With hybrid DFT (HSE06), we obtain for the (10-10) Pt$_5$Co surface in P-62m (thickness t = 16.4 Å) (remark: doubtful: it includes the strain energy of another functional's geometry) a γ$_{surf}$ of 1.47 J/m².
With DFT (r2SCAN), we obtain for HfNbTi2O8 in Pmm2, #25 a unit cell dimension a of 3.896 Å, a b of 3.905 Å and a lattice parameter c of 9.829 Å.
With sX-LDA, we obtain for the (11-20) PbBaF$_6$ surface in R-3 (thickness t = 7.4 Å) an electron affinity (EA) of 5.95 eV.
With WC, we obtain for the (11-20) Zn$_2$Cd$_2$S$_3$Te surface in R3m (thickness t = 6.1 Å) a VBM depth below vacuum of 5.66 eV.